| Crystal | Symmetry | Case | Functional | Remark | Result |
|---|---|---|---|---|---|
| single Fe_ad on clean W2N(001) (β-Mo2N type, tetragonal) | - | - | transition-state theory on rev-vdW-DF2 | the same calculation in r2SCAN+rVV10 missed its lab check on barriers; the adatom is metastable, as it's lower once it enters or rearranges the surface; the surface is metastable, as it has a lower form | per-path rate constant for hopping in the lowest-barrier direction at 25 °C 0.00014 s⁻¹; per-path rate constant for hopping in the lowest-barrier direction at 100 °C 0.29 s⁻¹; per-path rate constant for hopping in the lowest-barrier direction at 250 °C 1700 s⁻¹; per-path rate constant for hopping in the lowest-barrier direction at 400 °C 210000 s⁻¹ |
| amorphous SiO2 with 4.1 OH per nm² | - | band of the bend of OH bonded to Si (the higher in wavenumber of 2 such; one mode per cell) at the reacting site after the step O-H* + SiMe3Cl → O-SiMe3* + HCl, 1.5 nm² cell | GGA-PBEsol | not checked against measurements; one small patch, and a learned potential made the glass; the product may have lower forms | IR intensity per cell with the field normal to the surface 13 km/mol |
| Si0.5Ge0.5(100) (2×1) reconstruction with one F on each atom of the dimers | - | etch step (*Si)SiF3 + F(g) → *Si• + SiF4(g) (F• breaking the last Si-Si back bond; once the site has reacted with 2 F2), one Si at the site starts with bonds of 1.56, 1.58 and 1.59 Å to F and 2.34 Å to another Si, simulation cell of 1.22 nm² | rev-vdW-DF2//r²SCAN+rVV10 | not checked against measurements; one random arrangement of the alloy | ΔE_rxn (separated reactants → separated products) -4.45 eV |
| non-polar orthorhombic (Pbcn) Hf0.5Zr0.5O2 with Sc on 3.12% of the cation sites and F on 1.56% of the anion sites | - | stress-free, one quasi-random Zr16Hf15ScO63F cell | GGA-PBEsol | not checked against measurements | relative energy (polar Pca2_1 phase = 0) 88.6 meV per formula unit |
| bare Mo(110) | - | one impact of a neutral 25 eV Ne atom, incident along the normal, on a line that passes 0.87 Å from Mo at the top and 0.84 Å from Mo 2.1 Å below the top, slab at 0 K, depths below the host's highest atom, negative above it | r²SCAN molecular dynamics | one trajectory, not a mean | projectile d_NN (t = 0.8 fs) 3.72 Å; projectile d_NN (t = 5 fs) 3.09 Å; projectile d_NN (t = 9.3 fs) 2.48 Å; projectile d_NN (t = 13.5 fs) 1.89 Å; projectile d_NN (t = 19.6 fs) 1.41 Å; projectile d_NN (t = 27 fs) 1.84 Å |
| bare (110) surface of RuAl | - | ordered monolayer of the sulfonic acid C12H26O3S (R-SO3H → RSO3* + ½ H2, R = dodecyl), coverage 3.19 molecules nm⁻², 2 per surface cell | r²SCAN+rVV10 on rev-vdW-DF2 geometries | not checked against measurements; r2SCAN+rVV10's magnetism here may be an artefact | ΔE_rxn per molecule (vs uncoated surface + gas, negative if favourable) -2.65 eV; work function of the surface without the monolayer 4.81 eV |
| Sb adsorbed on free-standing single-layer GaSe | - | - | dielectric-dependent range-separated hybrid r²SCAN | such values missed their lab check | transition level ε(+/0) measured from the VBM 1.51 eV; transition level ε(+/0) measured down from the CBM 2.23 eV; absolute (+1/0) transition level (vacuum level = 0) -5.29 eV |
| Cu3Al | Pmmn | free-standing [100] NW (diameter 0.47 nm), 6 atoms per axial period (Al2Cu4), setting with b longer than a | RPBE on rescaled r²SCAN geometries | - | density of states at the Fermi level 0.461 states/(eV atom) |
| regular As-As bond near the Al2O3/As-terminated In0.5Ga0.5As(001) interface | - | 1.2 Å into the In0.5Ga0.5As from interface 1, the upper As-terminated (001) face of In0.5Ga0.5As against Al2O3, total charge 0, reaction: among the atoms of As-As + HCl, a step that breaks As-As and As-H and forms As-As and As-H | r²SCAN+rVV10 | one path at one site in one model; a more direct path may be much lower; not checked against measurements | TS energy referenced to the separated reactants, neutral site and gas-phase HCl 0.48 eV |
| SnS2 monolayer supported on a polar α-In2Se3-like Al2Se3 monolayer | - | 1×1 on 1×1 supercell, polar layer strained to match, polarization pointing away from SnS2, which sits on the sixfold-coordinated side | r²SCAN+rVV10 | not checked against measurements | binding energy per area between adjacent layers 15.87 meV/Å^2; interlayer spacing d (between the facing atomic planes) 3.200 Å; electrostatic potential step ΔV (upper minus lower vacuum) -2.073 V; interfacial electron transfer from the polar layer to the SnS2 layer 2.20 ×10¹² cm⁻² |
| a free-standing (-111) film of 6 cation layers cut from monoclinic (P21/c) ZrO2 | - | bare, doped with 2 In for Zr and 1 O vacancy per 44 Å² cell, dopants in the second cation layer | LDA on r²SCAN+rVV10 geometries | not checked against measurements; includes a move of the O vacancy to the surface | incorporation energy per In dopant from C-type In2O3, with monoclinic ZrO2 as by-product 0.684 eV per In; vacuum-level step change ΔΔE_vac (doped minus undoped, dopant side minus opposite side) -0.67 eV |
| AlN | - | Ge_Al-Y_Al, charge 0, spin 1/2, about C1 symmetry, nucleus: N with 2 Al at 1.83 to 1.84 Å, 1 Ge at 1.91 Å and 1 Y at 2.19 Å, 1.91 Å from the atom with the most spin | DD-PBE0 on HSE06 geometries | this charge is never the stable one; the sign means little, as η is near 1 | e²Qq/h (¹⁴N) -2.07 MHz |
| SiH2OH* → SiH2* + OH* on the Mo/Si-terminated tetragonal MoSi2(110) surface | - | - | rev-vdW-DF2 | this method missed its lab check | forward activation barrier from the adsorbed reactant 0.68 eV |
| ZnO | - | Cu_Zn-Si_Zn, charge-state-specific ground-state geometry | HSE06 hybrid DFT | a doubtful electronic state; not checked against measurements | transition level ε(2+/+) measured from the VBM 1.85 eV; shift per unit pressure of the (+2/+1) defect level measured from the valence band edge, E_T − E_V -6 meV/GPa; pressure derivative of the (+2/+1) level depth below the conduction-band minimum 22 meV/GPa |
| amorphous In-Ga-Zn oxide (In:Ga:Zn = 2:1:1) | - | O atom (neighbours Ga at 1.93 Å (which has 5 O), Zn at 1.98 Å (4 O), In at 2.25 Å (5 O), In at 2.37 Å (5 O); 2.55 Å from the defect) at an O vacancy (charge 0; the missing O was bonded to 1 In, 1 Ga and 1 Zn; nearest metals Ga at 1.4 Å, In at 1.8 Å, Zn at 2.0 Å, In at 3.6 Å and In at 3.8 Å) | r²SCAN with half a core hole | such values missed their lab check; a learned potential made the glass | change in oxygen K-edge X-ray absorption onset energy from that of the same atom without the defect -0.30 eV; shift in the center of gravity of the O K-edge absorption relative to the same atom without the defect -0.15 eV |
| reaction Pt(CH3)3(Cp)* → Pt(CH3)2(Cp)* + CH3* on Pt(111) | - | - | r²SCAN+rVV10//rev-vdW-DF2 | this method puts whole depositions too far uphill; an adsorbate's ring lies on the surface, and has nearly left its metal | surface reaction energy ΔE, each adsorbate in its own cell -2.52 eV |
| an O vacancy with 2 N in place of 2 O beside it near the interface of orthorhombic Hf0.5Zr0.5O2(100) on amorphous Al2O3 | - | 0.7 Å into the amorphous Al2O3 from interface 1 | HSE06 hybrid DFT | one site in one model | total spin magnetisation in charge state +1 1 Bohr magnetons; Hirshfeld spin population of the most spin-polarized atom, N, charge state +1 0.74 Bohr magnetons |
| Pd monomer on bare InP(110) | - | - | rev-vdW-DF2 | the same calculation in r2SCAN+rVV10 missed its lab check on barriers; the adatom is metastable, as it's lower once it enters or rearranges the surface; it may sink or react before it hops; it lies within the top layers, so is no ordinary adatom | surface migration energy by the hopping mechanism, easiest direction 0.180 eV; E_d (hopping, second easiest direction) 0.940 eV |
| amorphous 2:3:1 indium-gallium-zinc oxide | - | O atom (neighbours Ga at 1.83 Å (which has 4 O), Ga at 1.84 Å (4 O), Zn at 2.35 Å (5 O), In at 2.37 Å (6 O)), no defects, quench #1, broadening = 1 eV, energy calibrated to expt. ZnO peak | LAK with a full core hole on r²SCAN geometries | not checked against measurements; a learned potential made the glass | absolute height of the 1st of 3 peaks in the oxygen K-edge absorption spectrum 1.08 Mb; O K-edge XAS peak cross-section (peak 2 of 3) 1.00 Mb; O K-edge XANES peak cross-section (peak 3 of 3) 0.62 Mb |
| antiferrodistortive SrTiO3 | - | Tc_Ti, charge +2, spin 1/2, about C1 symmetry, nucleus: O with 1 Tc at 1.97 Å, 1 Ti at 1.98 Å and 2 Sr at 2.71 to 2.75 Å, 1.97 Å from the atom with the most spin | r²SCAN on HSE06 geometries | some of the distortion may be the host's own | ¹⁷O quadrupole coupling constant -2.71 MHz; net unpaired spin inside the atomic Voronoi polyhedron 0.058 electrons |
| amorphous InGaZnO4 network | - | reaction Zn-O + H2 → Zn-H + H-O of one molecule with one Zn-O bond, at a single typical bond 1.99 Å long, where the attacked zinc has 4 Zn–O bonds and the leaving oxygen has 3 O–Zn and 1 O–In bonds, the reacting one at 107°, 108° and 126° to the others | r²SCAN+rVV10 | barely checked against measurements; a learned potential made the glass; other bonds change too; probably about 0.2 eV too low, to judge by coupled cluster on molecules; the search is unsure in glasses with a metal; reducing the cations instead may be far more favourable | reaction barrier measured from the free molecule and the empty glass 1.51 eV; energy barrier relative to the most stable pre-reaction complex at the bond 0.76 eV |
| Hf–O bond cleavage of the Hf(OH)3–OY(OH)2(H2O) cluster (a doped/mixed HfO2 model) by H2O2 in water, O–O bond retained | - | with 3 extra explicit water molecules and 1 M etchant, route where the new group first attaches to the metal | PBE0-D3(BJ)/SMD//B3LYP-D4 | this method missed its lab check; includes the metal's uptake of water; the metal may hold too few waters; forms with a further bridge, which can be much lower, were left out | relative Gibbs energy of the post-reaction complex (25 °C, separated reactants as zero) -82.5 kJ mol⁻¹ |
| ligand exchange in water ([In(H2PO4)2(H2O)4]⁺ + H2PO4⁻ ⇄ [In(H2PO4)3(H2O)3] + H2O) | - | ligand, in any protonation state: phosphate | PBE0-D3(BJ)/SMD//B3LYP-D4 with 12 explicit outer waters | the same calculation in ωB97M-V/SMD missed its lab check; the method's mean absolute error on like measurements is 3.3 log units | log10 of the complex formation constant at 25 °C -0.4 |
| monoclinic HfO2 | - | Tc on Hf's site, charge -1, spin 1, about C1 symmetry, nucleus: Hf with 7 O at 2.04 to 2.24 Å, 3.15 Å from the atom with the most spin | r²SCAN on HSE06 geometries | hardly checked against measurements for such a metal; the isotropic part lacks core polarization | ¹⁷⁷Hf isotropic hyperfine parameter a_iso 10.5 MHz; axial part (A∥ − A_iso)/2 of the ¹⁷⁷Hf hyperfine tensor -0.27 MHz |
| sapphire (Al2O3) | - | Ga_Al-N_O, charge-state-specific ground-state geometry | r2SCAN meta-GGA | the spin is unsure; not checked against measurements | transition level ε(+/0) measured from the VBM 0.34 eV; shift per unit pressure of the (+1/0) defect level measured from the valence band edge, E_T − E_V -9 meV/GPa; pressure derivative of the (+1/0) level depth below the conduction-band minimum 58 meV/GPa |
| added Ru atom in a-Sc2O3 | - | charge state +2, ground-state site in each structural model, averaged over models | r2SCAN meta-GGA | this method missed its lab check; a learned potential made the glass | nearest-neighbour distance from Ru 2.01 Å |
| ZrO2 | P21/c | baddeleyite-type, a < b < c setting, β = 99°, fully relaxed uniaxial tension in the [010] direction | r2SCAN meta-GGA | - | [100] lateral strain at a longitudinal tensile strain of 11.2% -4.4 %; [100] lateral strain at a longitudinal tensile strain of 11.6% -4.4 %; [100] lateral strain at a longitudinal tensile strain of 11.9% -4.2 % |
| HfZrO4 | Pc | N on O's site next to N on O's site, polar orthorhombic phase, Hf and Zr in alternate (001) planes, charge +3, spin 1/2, on the O site with 2 Hf and 1 Zr at a mean 2.11 Å and the O site with 2 Hf and 2 Zr at a mean 2.19 Å, about C1 symmetry, nucleus: O with 2 Hf at 2.04 to 2.15 Å and 1 Zr at 2.18 Å, 2.61 Å from the atom with the most spin | HSE06 hybrid DFT | - | ¹⁷O A-tensor eigenvalue of smallest magnitude -5.94 MHz; ¹⁷O A-tensor eigenvalue of intermediate magnitude -6.12 MHz; ¹⁷O principal hyperfine coupling constant (largest in magnitude) -17.7 MHz; core spin-polarisation contribution to A_iso(¹⁷O) 3.01 MHz |
| Ir(111) with no preadsorbed species | - | band of the bend of CH bonded to two C and Ru (the 5th highest in wavenumber of 5 such; 3 modes per cell) at the reacting site after the step Ru(EtCp)2 → C14H17Ru* + H* (Ru(EtCp)2 dissociates at a C-H bond of an ethyl's CH3), simulation cell of 1.0 nm² | rev-vdW-DF2 | not checked against measurements; the product may have lower forms | IR intensity per cell with the field normal to the surface 11 km/mol |
| gaseous SnCl4(NCMe) | - | name: (acetonitrile)tetrachlorotin | G0W0@ωB97X-D3(BJ)//ωB97X-D3(BJ) | - | ionisation energy of occupied level 1, counted from the highest, degenerate levels grouped 11.2 eV |
| atomic I adsorbed on Al-terminated θ-CuAl2(001) precovered with 6.8 I per nm² | - | A = 1.46 nm² | rev-vdW-DF2 | the surface itself rearranges | shortest I–Al bond length between adsorbate and surface 2.74 Å |
| (100)-oriented β-ZrF4 surface | - | ligand transfer F* + HBr → Br* + HF, which hands Br to a top Zr atom (originally bonded to 6 F), cell area 1.54 nm² | transition-state theory on ωB97M-V//r²SCAN+rVV10 | r2SCAN+rVV10 missed its lab check on barriers; a barrierless path may exist; the products lie above the transition state | log10 of the rate per vacant site in s⁻¹ for barrier crossing from the gas phase, 1 Torr and 150 °C 0.6; log10 of the rate per vacant site in s⁻¹ for barrier crossing from the gas phase, 1 Torr and 250 °C 0.8; log10 of the rate per vacant site in s⁻¹ for barrier crossing from the gas phase, 1 Torr and 350 °C 1.1; common logarithm of the elementary-step rate constant in s⁻¹ at 150 °C, referenced to the adsorbed state 4.9; common logarithm of the elementary-step rate constant in s⁻¹ at 250 °C, referenced to the adsorbed state 6.4; common logarithm of the elementary-step rate constant in s⁻¹ at 350 °C, referenced to the adsorbed state 7.4 |